Formula; Space group; Functional; Bulk modulus [GPa]
Y6GaSi2; Immm, no. 71; r2SCAN; 63
NiAuIn2; P-3m1, no. 164; r2SCAN; 98
SrAg2GaSi; I4mm, no. 107; r2SCAN; 70
PdAu2Zn6; C2/m, no. 12; r2SCAN; 128
Y3Rh2Au3; P-62m, no. 189; r2SCAN; 110
beta-indium(III) iodate; -; r2SCAN+rVV10; 42
SrLaAl4; F-43m; r2SCAN; 61
Sr2MgNiIn6; P-3m1, no. 164; r2SCAN; 45
RaIF; P4/nmm; r2SCAN+rVV10; 35
Ca11Mn2N10; Cm, no. 8; r2SCAN; 61
Ti3Ni2Pd; P4/mmm; r2SCAN; 157
MgZnSeS; P3m1, no. 156; r2SCAN; 62
Ba3Rh2O9; R-3c; r2SCAN; 80
MgPdCuAu; Pmmm, no. 47; r2SCAN; 134
AuInS2; R-3m, no. 166; r2SCAN; 69
MgIn; Pmma, no. 51; r2SCAN; 46
Ba2LaPd9; R-3m, no. 166; r2SCAN; 103
YSc2N; R-3m, no. 166; r2SCAN; 77
Nb2NiAl3; P63/mmc; r2SCAN; 169
FeUO4 (iron monouranate); Pca2_1, no. 29; r2SCAN+U; 129
C12H10Cl2N2S2; Cc, no. 9; r2SCAN+rVV10; 14
C18H14F4N2O2; P-1, no. 2; r2SCAN+rVV10; 18
Nb5Ge2As; I4/mcm, no. 140; r2SCAN; 194
La2AgAl7; P4mm; r2SCAN; 77
Ba3Ag3Al8; Immm, no. 71; r2SCAN; 49
LaBi2O4Te; P4/mmm, no. 123; r2SCAN; 60
VCrP2; P-3m1, no. 164; r2SCAN; 119
Mn6O5F7; C2, no. 5; r2SCAN+U; 132
Mn3FeCr8O16; Cm, no. 8; r2SCAN+U; 189
LaY2Ga6; P6/mmm, no. 191; r2SCAN; 79
V7Ir; I4/mmm, no. 139; r2SCAN; 225
MgTeO3·6H2O; R3, no. 146; r2SCAN+rVV10; 37